Calculated properties

Formula	Symmetry	System	Functional	Remark	Result
orthorhombic BeSiN2	-	(100) facet, BeSiN2 termination above BeSiN2	r2SCAN	-	offset of occupied surface levels above the VB edge 0.94 eV; unoccupied surface-state position below the conduction band edge 2.02 eV; mean of the two principal surface stresses (tension positive) -1.6 N/m
Hf2TeS6	C2/m	Al-on-Hf substitution, growth conditions giving the lowest defect formation energy	r2SCAN+rVV10 with HSE06 band edges	further charges may be stable	defect formation energy of the -1 charge state for EF at the valence band edge 1.09 eV
MgZnSnF6	P312	(10-10) surface, ending in half a plane of SnF2 over Mg, from the bulk band edges	HSE06	-	ionization energy 6.84 eV
PtGaO2	R-3m	(10-11) surface, ending in Pt over O and, on the other side, ending in O over Ga	r2SCAN	-	γ_avg 2.08 J m-2; mean direction-averaged surface stress (tensile positive) 1.4 N/m
Cu6InO8	Fm-3m	-	r2SCAN	-	dNN(Cu–O) 1.91 Å; dNN(In–O) 2.26 Å
Bi3InMo2O12	C2/c	antisite In on the Bi sublattice, crystallographic site 4e, x/a = 0, y/b = 0.16, z/c = 0.25	r2SCAN with HSE06 band edges	-	zero-phonon transition energy for hole capture by the q = -1 defect 3.08 eV; relaxation energy for hole capture in charge state -1 0.94 eV; mean phonon energy of the q → q + 1 hole-capture transition with q = -1 48 meV; classical activation barrier to radiationless hole capture at a centre of charge -1 1.21 eV; luminescence band maximum for radiative capture of a hole by the defect with charge -1 2.14 eV; emission bandwidth at 300 K for hole capture by a center of charge -1 0.59 eV
Zr3TiO8	I-42m	antisite Ti on the Zr sublattice, Wyckoff position 4d (0, 0.5, 0.25), growth conditions most favorable for the defect	r2SCAN with HSE06 band edges	further charges may be stable	defect formation energy E^f for a mid-gap Fermi level 0.32 eV
Y3Al5O12	-	diffusion of interstitial N, garnet, q=+3	RPA+ on HSE06's orbitals	In earlier runs, with structures that HSE06 relaxed itself, its barrier was 1.31 eV, so r2SCAN's may not suit this or the later methods; this method missed its lab check	activation energy for 3D migration 0.99 eV
CdZn7Se8	F-43m	self-trapped hole	r2SCAN	no self-trapped carrier was found	polaron self-trapping energy 0.00 eV
NaPO3NH3	P63	C on O's site, in equilibrium with the phases into which the crystal would decompose	r2SCAN with HSE06 band edges	-	defect formation energy E^f for a mid-gap Fermi level 3.12 eV
GaNbO4	C2/m	W-on-Nb substitution	DD-RSH-CAM	-	(+/0) donor level above the valence band 4.59 eV; (+/0) donor level below the conduction band 1.91 eV
corundum (Al2O3)	-	defect pair of a Cl-on-O substitution and a Zr-on-Al substitution	HSE06	Cl_O–Zr_Al(-2) has rearranged away from the named sites; the host may rearrange around Cl_O–Zr_Al(-2); the host may rearrange around Cl_O(-1)	Eb (Cl_O^{-} + Zr_Al^{-} -> (Cl_O–Zr_Al)^{2-}, energy released on pairing) 1.28 eV